the protolytic ligand exchange Ta(N(CH3)2)5 + HCOOH → Ta(N(CH3)2)4(HCOO) + HN(CH3)2 in the gas phase was studied in r²SCAN-D4//ωB97X-D3(BJ) (remark: the same calculation in ωB97M-V missed its lab check on transition metals' reaction enthalpies), where its ΔH_r(T = 298 K) equals -103.9 kJ/mol.

Mg on a Ni site at the Σ5 (310)[001] symmetric tilt grain boundary of CaF2-type NiSi2 (one solute per 0.92 nm² of GB, occupying the Ni site that is most compressed) was studied in r²SCAN (remark: not checked against measurements), where its segregation energy relative to a substitutional site in bulk NiSi2 (negative = favorable segregation) equals -0.24 eV.